Compound & Space group & Theory & Theoretical E_g [eV] \\
\hline
InGe3Te & R-3m, rhombohedral & HSE06 & 0.4 \\